Computed values

[r2SCAN+rVV10] Cs3Pb2I2Br5 [I4/mmm]: density = 4.65 g cm⁻³, decomposition energy (negative if stable) = 18 meV per atom, cohesive energy (E_coh) = 3.06 eV per atom
[DFT (r2SCAN)] TlSe [R-3m]: density = 8.41 g cm⁻³, decomposition energy (negative if stable) = 41 meV per atom, cohesive energy (E_coh) = 2.64 eV per atom, total density of states (TDOS) at EF = 0.18 per eV per atom; vs measured: TlSe (tetragonal, I4/mcm): density = 8.2 g/cm³
[DFT (PBEsol)] CdSn5P4 [I4/m]: density = 6.28 g cm⁻³, total density of states (TDOS) at EF = 0.42 per eV per atom
[DFT (r2SCAN)] SrAu4Tl [F-43m]: density = 13.63 g cm⁻³, decomposition energy (negative if stable) = 41 meV per atom, total density of states (TDOS) at EF = 0.71 per eV per atom